DFT results

At the DFT (r2SCAN+U) level, TiV2O4 in Imma, No. 74 (start: r²SCAN+U) shows a starting DFT+U (r2SCAN+U) gap for G0W0 of 0.80 eV.